Calculated properties

crystal; space group; functional; result
monoclinic CrP5O15; P21/m; r2SCAN+U+rVV10; "electron mass within layers 12 m_e; electron density of states mass 6.8 m_e; effective density of conduction states at 300 K 4.5e+20 per cm³; distance to the next conduction band of its spin 0.18 eV; distance to the conduction bottom of the other spin 0.00 eV; hole mass 8.4 m_e"
triclinic Hg(PF6)I; P1; r2SCAN+rVV10; "electron mass within layers 0.36 m_e; electron density of states mass 0.80 m_e; effective density of conduction states at 300 K 1.8e+19 per cm³; distance to the next conduction band 4.50 eV; hole mass 4.4 m_e; hole mass within layers 2.9 m_e"
orthorhombic CoC4N2H4Cl2; Cmmm; r2SCAN+rVV10; "electron mass within layers 1.9 m_e; electron density of states mass 1.6 m_e; effective density of conduction states at 300 K 5.2e+19 per cm³; distance to the next conduction band of its spin 0.06 eV; hole mass 19 m_e; hole mass within layers 14 m_e"
triclinic GeTeSe; P1; r2SCAN+rVV10; "electron mass within layers 0.38 m_e; electron density of states mass 0.90 m_e; effective density of conduction states at 300 K 2.2e+19 per cm³; distance to the next conduction band 0.30 eV; hole mass 0.84 m_e; hole mass within layers 0.58 m_e"
triclinic Li2C2O2N8·4H2O; P-1; r2SCAN+rVV10; "electron mass within layers 4.4 m_e; electron density of states mass 5.5 m_e; effective density of conduction states at 300 K 3.3e+20 per cm³; distance to the next conduction band 0.44 eV; hole mass 5.1 m_e; hole mass within layers 5.2 m_e"
triclinic V3OF11; P1; r2SCAN+U+rVV10; "electron mass within layers 7.3 m_e; electron density of states mass 10 m_e; effective density of conduction states at 300 K 8e+20 per cm³; distance to the next conduction band of its spin 0.18 eV; distance to the conduction bottom of the other spin 0.32 eV; hole density of states mass 18 m_e"
monoclinic Mg3(PO4)2·8H2O; C2/m; r2SCAN+rVV10; "electron mass within layers 0.50 m_e; electron density of states mass 0.48 m_e; effective density of conduction states at 300 K 8.3e+18 per cm³; distance to the next conduction band 2.44 eV; hole mass 14 m_e; hole mass within layers 11 m_e"
orthorhombic CrSI; Pmmn; r2SCAN+rVV10; "electron mass within layers 0.52 m_e; electron density of states mass 2.6 m_e; effective density of conduction states at 300 K 1.1e+20 per cm³; distance to the next conduction band of its spin 0.00 eV; distance to the conduction bottom of the other spin 1.06 eV; hole mass 1.5 m_e"